First-principles data

[HSE] diamond cubic Si, silicon self-interstitial, charge +1, spin 1/2, about C3v symmetry, nucleus: Si with 6 Si at 2.41 to 2.53 Å, part of the defect and with the most spin (remark: this charge is never the stable one; the isotropic part lacks core polarization): ²⁹Si A-tensor principal component of least magnitude = -53.9 MHz, ²⁹Si A-tensor principal component of second-largest magnitude = -53.9 MHz, largest-magnitude principal component of A(²⁹Si) = -143 MHz
[HSE] 4H-SiC in No. 186, missing carbon atom, 4H polytype, charge +1, spin 1/2, on the quasi-cubic site of C, about Cs symmetry, nucleus: Si with 4 C at 1.88 to 1.89 Å, 5.1 Å from the atom with the most spin (remark: the isotropic part lacks core polarization): ²⁹Si A-tensor principal component of least magnitude = -12.7 MHz, ²⁹Si A-tensor principal component of second-largest magnitude = -13.5 MHz, largest-magnitude principal component of A(²⁹Si) = -16.1 MHz
[HSE] alpha-quartz SiO₂, silicon-site rhenium, charge -1, spin 2, about C2 symmetry, nucleus: Si with 4 O at 1.57 to 1.63 Å, 3.31 Å from the atom with the most spin, mean of 2 alike (remark: the ground state is unsure; the isotropic part lacks core polarization): ²⁹Si A-tensor principal component of least magnitude = -6.90 MHz, ²⁹Si A-tensor principal component of second-largest magnitude = -7.73 MHz, largest-magnitude principal component of A(²⁹Si) = -9.33 MHz
[HSE] β-Si₃N₄, missing silicon atom, charge -3, spin 1/2, about Cs symmetry, nucleus: Si with 4 N at 1.66 to 1.76 Å, 3.7 Å from the atom with the most spin, mean of 2 alike (remark: the isotropic part lacks core polarization): ²⁹Si A-tensor principal component of least magnitude = -0.18 MHz, ²⁹Si A-tensor principal component of second-largest magnitude = 3.00 MHz, largest-magnitude principal component of A(²⁹Si) = 3.63 MHz
[HSE] sinoite (Si₂N₂O), silicon-site phosphorus adjacent to an interstitial hydrogen atom, charge +1, spin 1/2, about C1 symmetry, nucleus: Si with 1 O at 1.61 Å and 3 N at 1.71 to 1.78 Å, 2.88 Å from the atom with the most spin (remark: this charge is never the stable one; the isotropic part lacks core polarization): ²⁹Si A-tensor principal component of least magnitude = -0.88 MHz, ²⁹Si A-tensor principal component of second-largest magnitude = -0.95 MHz, largest-magnitude principal component of A(²⁹Si) = -2.46 MHz
[HSE] zinc-blende Si₀.₅Ge₀.₅, missing silicon atom adjacent to an interstitial hydrogen atom, an ordered alloy, charge -1, spin 1, about C3v symmetry, nucleus: Si with 4 Ge at 2.40 to 2.43 Å, 2.43 Å from the atom with the most spin, mean of 6 alike (remark: the isotropic part lacks core polarization): ²⁹Si A-tensor principal component of least magnitude = -10.7 MHz, ²⁹Si A-tensor principal component of second-largest magnitude = -11.7 MHz, largest-magnitude principal component of A(²⁹Si) = -20.3 MHz